{"compound": "Hf2In2C", "space_group": "R-3m", "system": "+3% biaxial strain in the (0001) plane", "method": "HSE06", "average volume per atom [Å³/atom]": 20}
{"compound": "KAlO2", "space_group": "Pbca", "system": "-0.8% biaxial strain in the (001) plane", "method": "LDA", "effective mass of electrons [m_e]": 0.44}
{"compound": "GaTaO4", "space_group": "C2/m", "method": "PET-OMat-S (machine-learned potential)", "compression modulus [GPa]": 173}
{"compound": "cubic LaAlO3", "system": "(001) plane strained biaxially by +2%", "experimental value": "unstrained LaAlO3 (perovskite, R-3c): band gap = 5.6 eV", "method": "HSE06@PBE", "calculated smallest direct gap [eV]": 5.042}